a mean-field microkinetic model on optB88-vdW//rev-vdW-DF2 (worse than guessing on published processes) gives thermal ALD of Ru on Ru(10-15) from Ru(cymene)(chd), then H2O (doses: 10 Pa for 2 s then 100 Pa for 10 s, with 5 s purges, chd: 1,3-cyclohexadiene, cymene: p-cymene) (remark: this model missed its lab check; every site acts as a step edge in the model; the precursor already loosens a ligand as it lands; the model has no sink for the precursor's carbon, so any that stays limits growth; no growth of Ru, with solid RuO2 favoured; that may be false, as this functional puts deposition too far uphill; not yet steady) a net Ru growth per cycle (100 °C) of 0.00 atoms/nm².